Computed values

At the DFT-PBE level, Pt2NiCuAl5 (#156) (remark: doubtful: it includes the strain energy of another functional's geometry) shows an E_form of -0.4 eV atom⁻¹. At the PET-OMat-S (machine-learned potential) level, neutral H at an interstitial site (H_i) in ScInSiGeO7 (#1) (33-atom supercell, referenced to the pure elements) shows an energy of formation of 0.4 eV. At the DFT-PBE level, a (11-20) slab of lithium bismuthate (#167) (5.5 Å thick film) shows an ionization energy of 7.0 eV. At the DFT-PBEsol level, a neutral N vacancy in a sheet of AlN (32-atom cell) shows an ionization energy of 2.9 eV. According to r2SCAN+D3(BJ), a sheet of Sb4S3Se3 (Pmn21) (2 layers) has an ionization energy of 5.5 eV. At the DFT-PBEsol level, Ta8NbWC10 (#10) shows an atomic volume of 11 Å^3/atom. According to DFT-PBEsol, lithium thiogallate (#31) has an effective mass of electrons of 0.30 mₑ. At the DFT-PBE level, a neutral Al interstitial in Sc2GaAlO6 (R3) (40-atom cell) shows a cell spin magnetic moment of 0.922 Bohr magnetons and a maximum site-projected spin moment of 0.201 Bohr magnetons. At the MACE-MPA-0 (machine-learned potential) level, YSc3AlGaN6 (#5) shows an E_form of -1.4 eV atom⁻¹. At the DFT-PBE level, InGa2N3 (#8) shows an effective mass of electrons of 0.09 mₑ. At the WC level, a (100) slab of ZrCuSi2 (#129) (3.7 Å thick film) (remark: doubtful: it includes the strain energy of another functional's geometry) shows a surface energy of 2.0 J/m2. According to DFT-PBEsol, a thin (100)-oriented layer of barium hydride chloride (t ≈ 9 Å, outermost Ba atoms replaced with Sr) has an ionization energy of 5.5 eV. According to DFT-PBEsol, substitutional C on the N site (C_N) (6-fold site) in LaTaN2O (#69) (site fraction 1/12) (remark: doubtful) has a cell spin magnetic moment of 0.242 Bohr magnetons and a maximum site-projected spin moment of 0.065 Bohr magnetons. At the DFT-PBE level, a (001) slab of rocksalt indium nitride (#225) (7.0 Å thick film) (remark: doubtful: it includes the strain energy of another functional's geometry) shows a surface energy of 0.8 J/m2. At the DFT-PBE level, Sn3Si5 (#160) shows an electronic density of states near the Fermi level (within about 0.4 eV) of 0.053 states/eV per atom. According to GFN1-xTB (tight binding), InGaN2 (#31) has an atomic volume of 15 Å^3/atom. According to DFT-PBE, the (100) surface of NbP (I41md) (10.0 Å film) has a surface energy of 2.6 J/m2. According to optB88-vdW, a neutral Nb vacancy in a sheet of NbS2 (36-atom cell) has a work function Φ of 6.2 eV. According to DFT (LDA), a (110) slab of PbGe (#216) (13.6 Å thick film) (remark: doubtful: it includes the strain energy of another functional's geometry) has a surface energy of 0.7 J/m2. According to DFT-PBE, a (100) slab of PdZnAl4 (#97) (9.3 Å thick film) has a work function Φ of 4.1 eV. According to HSE06@PBE, a (11-20) slab of SrPbF4 (#166) (4.2 Å thick film) has an electron affinity of 1.3 eV. According to PBE+D4, a (010) slab of CuGaAsCl (#9) (11.8 Å thick film) has an ionization energy of 4.7 eV. According to DFT-r2SCAN, a free-standing 2D crystal of tungsten ditelluride (#31) (number of layers: 2) has an electronic density of states near the Fermi level (within about 0.2 eV) of 0.155 states/eV per atom. At the PBE+D3(BJ) level, a free-standing 2D crystal of Sb2SSeTe (#160) (number of layers: 3) shows a mean nearest-neighbour distance of 2.857 angstrom, a height difference Δz between the highest and lowest atoms of 25.85 angstrom and an average spacing between neighboring layers of 9.501 angstrom.